Simulation summary

Within r²SCAN, the (212) surface of VCrIr2 [P4/mmm] is found to have a surface energy of 2.68 J m-2.
La3PtSn3 [C2/m] was studied in r²SCAN, where its modulus of rigidity equals 34 GPa and its elastic modulus (E) equals 87 GPa.
Sc4Pd3Cu [P4/mmm] was studied in r²SCAN, where its mean E_vac for a set of vacancies equals 1.26 eV.
The (110) surface of In2GeTe [I-42d] was studied in band alignment in G0W0 (on r²SCAN's bands), where its ionization energy (G0W0) equals 5.31 eV, its EA (G0W0) equals 4.87 eV, its E_CBM − E(H⁺/H₂) at pH 7 (G0W0, vacuum energy scale) equals -0.84 eV, its depth of the G₀W₀ valence band maximum below the water oxidation level at pH 7 equals 0.05 eV and its min(HER margin, OER margin) at pH = 7 (G0W0, lowest-energy facet) equals -0.84 eV.
Zr3SiO8(103) surface [I-42m] was studied in r²SCAN+rVV10, where its surface energy equals 1.77 J m-2.
Zr5Al2C3 [R-3m] (compare: mixture) was studied in RPBE against the same mixture relaxed again, where its energy above the competing-phase mixture (RPBE) equals 6 meV per atom.
Within OFR2, Hf5Si4 [P4_12_12] is found to have a mass density of 10.61 g/cc.
Within RPBE, Dy3Ni4Si4(107) surface [Immm] is found to have a N adsorption energy (RPBE) of -1.05 eV.
La4Se2Br3 [P-3m1] was studied in r²SCAN+rVV10, where its mass density equals 5.81 g/cc, its decomposition energy (negative if stable) equals 22 meV per atom, its cohesive energy per atom equals 5.02 eV/atom and its N(EF) equals 0.54 per eV per atom.
Within r²SCAN+rVV10, Zr6N(0001) surface [P-31m] is found to have a work function of 4.37 eV.
Ti4Ni2As3 [Amm2] was studied in r²SCAN, where its mass density equals 6.85 g/cc, its decomposition energy (negative if stable) equals 23 meV per atom, its cohesive energy per atom equals 4.93 eV/atom and its N(EF) equals 0.57 per eV per atom.
Interstitial B (B_i) in ZrAl4C4 [P-3m1] was studied in r²SCAN, where its binding energy Eb of one inserted B atom equals 0.35 eV, its relaxation volume of one B interstitial equals 1.1 Å^3 and its Δμ_tot of the cell upon incorporation of a single B atom equals 0.00 Bohr magnetons.